Simulation summary

r²SCAN run on Ta₆W₇InSb₂ [P4/mmm], (001) surface plane finished: work function = 3.36 eV
r2SCAN+rVV10 run on CsAgHg₂Si₂Te₆ [P1̄] finished: volume = 35.0 Å³ per atom
r²SCAN run on Ta₂ZnN [P3̄m1] finished: density = 13.33 g/cm³, energy above competing phases = 166 meV/atom, cohesive energy = 6.19 eV/atom, states at Fermi level = 0.26 per eV per atom
r2SCAN+rVV10 run on KSrSb [F4̄3m] finished: volume = 42.1 Å³ per atom